Simulation summary

CoZnSn, (100) thin film, ~10 Å thick, indexed on the ordered crystal's axes, outermost Co replaced by Fe / HSE06 / spin polarization around the Fermi energy -0.35 % / maximum local spin moment 2.894 Bohr magnetons
MnIr2Ni6 (space group P-1), (001) surface, 5.4 Å film / r2SCAN (remark: not the ground state) / magnetic moment 1.0 μ_B/atom
ScAlN2, (001) film, about 8 Å thick ({100} on the underlying cubic axes) / optB86b-vdW / VBM depth below vacuum 3.3 eV
HfZrCSi (space group No. 123), (110) slab, film thickness 10.0 Å / r2SCAN / electronic density of states near the Fermi level (within about 0.2 eV) 0.156 states/eV per atom
La$_{6}$CO$_{5}$ (space group No. 12) / HSE06 / theoretical VBM–CBM gap 0.0 eV
ordered In$_{0.75}$Al$_{0.25}$Sb (space group No. 12), (100) slab, film thickness 14.0 Å / HSE06 / theoretical VBM–CBM gap 0.0 eV
CdZn4Te5 (space group I-4) / PBEsol / elastic stiffness c13 39.07 GPa / elastic stiffness c33 67.16 GPa / elastic stiffness c44 29.19 GPa / Poisson's ratio (Hill) 0.305 / longitudinal wave velocity of the polycrystalline aggregate 3.652 km/s / polycrystalline transverse sound velocity 1.935 km/s
L12 AuCu3 (space group Pm-3m), Ni substituting for Cu, 1 in 24 / PBEsol / electronic density of states near the Fermi level (within about 0.4 eV) 0.324 states/eV per atom
HfPtS$_{4}$ (space group No. 12), nanosheet, 1L / LDA / theoretical VBM–CBM gap 1.0 eV
Mg$_{4}$Co (space group No. 15), (001) slab, film thickness 11.7 Å / HSE06 / electronic density of states near the Fermi level (within about 0.2 eV) 0.337 states/eV per atom / spin polarization around the Fermi energy 13.76 % / maximum local spin moment 1.777 Bohr magnetons
Sr$_{4}$GaBi (space group No. 15), (110) slab, film thickness 15.1 Å / r2SCAN (remark: doubtful: a label or description may not fit the structure that was computed) / work function φ 2.5 eV
MgSn2Pb2Se5 (space group Cm) / HSE06 / E$_{mix}$ (ref. MgPb$_{4}$Se$_{5}$ and MgSn$_{4}$Se$_{5}$, both C2/m) 0.307 meV/atom
WTiSiGe3 (space group C2) / HSE06 / electronic density of states near the Fermi level (within about 0.4 eV) 0.274 states/eV per atom
TiPtSO3 (space group Cm) / SevenNet-0 (machine-learned potential) (remark: doubtful: the cell and its end members may not have kept one structure) / E$_{mix}$ (ref. TiPtO$_{4}$ and TiPtS$_{4}$, both I41md) 73.63 meV/atom
low-cristobalite AlPO4 (space group C2221), (110) surface, 5.1 Å film / LDA (remark: doubtful: it includes the strain energy of another functional's geometry) / γ$_{surf}$ 0.7 J/m²
Au (space group Fm-3m), Nb substituting for Au, 1 in 27 / LDA (VWN) / electronic density of states near the Fermi level (within about 0.4 eV) 0.497 states/eV per atom
PtNiF$_{2}$ (space group No. 166) / PBEsol / electronic density of states near the Fermi level (within about 0.4 eV) 0.651 states/eV per atom / spin polarization around the Fermi energy -5.22 % / maximum local spin moment 1.618 Bohr magnetons
AgSnSi$_{2}$Te$_{4}$ (space group No. 10) / PBEsol / theoretical VBM–CBM gap 0.0 eV
Pd$_{5}$Cu$_{5}$B$_{2}$ (space group No. 216), $\mathrm{C_{B}}$, 1 in every 4 substituted / r2SCAN / electronic density of states near the Fermi level (within about 0.4 eV) 0.298 states/eV per atom
Co3Ni (space group P63/mmc), Pt substituting for Ni, 1 in 6 / PBEsol / electronic density of states near the Fermi level (within about 0.4 eV) 0.847 states/eV per atom / spin polarization around the Fermi energy -54.25 % / net spin magnetisation per cell 33.41 Bohr magnetons / maximum local spin moment 1.712 Bohr magnetons
Al$_{7}$P$_{3}$As$_{3}$Sb (space group No. 44), $\mathrm{v_{Al}}^{×}$ (site 3 of 7), 28 atoms per supercell / r2SCAN / theoretical maximum gap around the Fermi energy 0.840 eV / theoretical energy separation between the highest filled and lowest empty states 0.000 eV
MoSi2-type Ti2Pd (space group I4/mmm), Ge substituting for Ti, 1 in 18 / r2SCAN+SOC (remark: doubtful: it includes the strain energy of another functional's geometry) / ΔE$_{sub}$ -0.3 eV
Hf$_{2}$Se$_{3}$ (space group No. 148) / r2SCAN / a 6.476 Å / c 18.84 Å
GdPdSb, (10$\bar{1}$0) thin film, about 8 Å thick, with nickel in place of the outermost palladium / PBEsol / avg. NN distance r$_{NN}$ 2.641 Å / thickness d from the bottommost to the topmost atom 6.642 Å / substituent–host nearest-neighbor distance in the film 2.472 Å
Y$_{3}$AlN (space group No. 221), $\mathrm{Sn_{Al}}$, 1 in every 8 substituted / r2SCAN+SOC / electronic density of states near the Fermi level (within about 0.4 eV) 0.412 states/eV per atom
Sc2Pt5Ge (space group Pbam) / PBEsol / heat of formation -1.0 eV atom⁻¹
BaPt$_{2}$Al$_{2}$ (space group No. 129) / HSE06 / electronic density of states near the Fermi level (within about 0.4 eV) 0.462 states/eV per atom
LaAg$_{6}$Al$_{2}$ (space group No. 123), $\mathrm{Ga_{Al}}$, 1 in every 8 substituted / r2SCAN / a 4.540 Å / c 8.597 Å / average nearest-neighbor distance at the 5-coordinate dopant site 2.611 Å / lattice volume change on a per-atom basis -0.202 %
TiPtSi (space group Pnma), Zr substituting for Ti, 1 in 8 / r2SCAN+SOC / theoretical energy separation between the highest filled and lowest empty states 0.000 eV
Mg$_{3}$Cd$_{3}$S$_{4}$Te$_{2}$ (space group No. 156), $\mathrm{v_{Cd}}^{×}$ (next to 3 S and 1 Te), 48-atom supercell, elemental reference states / LDA / defect formation energy 2.5 eV
V$_{2}$MoMn (space group No. 123), $\mathrm{Re_{Mn}}$, 1 in every 8 substituted / AM05 (remark: doubtful: it includes the strain energy of another functional's geometry) / ΔE$_{sub}$ -0.3 eV
C15 ZrCr$_{2}$ (space group No. 227) / PBEsol (remark: doubtful: the average over energy may be far from the value at the Fermi level itself, and can even change the other way) / electronic density of states near the Fermi level (within about 0.4 eV) 0.871 states/eV per atom